Within r²SCAN+U, SrMn2P2O8 (R-3, #148) is found to have a single-axis rms displacement u_rms (Sr, 0 K) of 0.048 Å, a single-axis rms displacement u_rms (Mn, 0 K) of 0.045 Å, a single-axis rms displacement u_rms (P, 0 K) of 0.040 Å and a single-axis rms displacement u_rms (O, 0 K) of 0.059 Å.

Within r2SCAN, MoCa3N3 (Cmcm, #63) is found to have a single-axis rms displacement u_rms (Ca, 0 K) of 0.048 Å, a single-axis rms displacement u_rms (Mo, 0 K) of 0.034 Å and a single-axis rms displacement u_rms (N, 0 K) of 0.060 Å.